Simulation summary

Task: estimate the r²SCAN+rVV10 result for isolated Fe atom on substrate-free 1H-WS₂ single layer with a same-side S vacancy pair on nearest-neighbour sites of the upper face (relaxed adsorption geometry, approach from above).
Answer: Bader charge of Fe 0.36 e, Hirshfeld moment of Fe 2.77 μB, net spin moment 2 μB and shortest Fe-W distance 2.43 Å

Task: estimate the r²SCAN+rVV10 result for Fe adatom on free-standing DV-graphene with 4 rim C atoms exchanged for N (where the atom settles on the sheet).
Answer: Bader charge of Fe 1.23 e, Hirshfeld moment of Fe 1.99 μB, net spin moment 2 μB and shortest Fe-N distance 1.89 Å